Simulation summary

TASK predicts that Na2MgI4 (space group I4/mmm) has an effective mass of electrons of 0.55 m_0.
hybrid DFT (HSE06) gives NaBa₄CuC₂O₁₀ (space group I4̄2m, #121) a calculated direct gap Eg,dir of 3.505 eV.
DFT-PBEsol gives Na₂HfSeO₆ (space group R3̄, #148) an atomic volume of 10.9 Å³ per atom.
DFT (r2SCAN) predicts that LiCa2SbO (space group P4/mmm) has a harmonic mean of the directional hole effective masses of 0.147 m_0.
B1WC gives Si₆GeC₅ (space group P31m, #157) (under +1.5% shear between [11̄00] and [0001]) a calculated direct gap Eg,dir of 2.331 eV.
DFT (r2SCAN) predicts that PtGe₂ (platinum germanide) (space group Fm3̄m, #225) has a mass per unit volume of 10.38 g/cm^3, a mean distance to the closest neighbouring atom of 2.605 Å, a cell length a of 6.016 Å and an average nearest-neighbor distance at the 4-coordinate Ge site of 2.605 Å.
MACE-MPA-0 (machine-learned potential) predicts that ZrNiGe (zirconium nickel germanide) (space group P6̄2m, #189) has a K0 of 154 GPa.
DFT-PBEsol predicts that Ba₂Al₃GaSe₈ (barium aluminum gallium selenide) (space group Pm, #6) has a static relative permittivity of 9.2.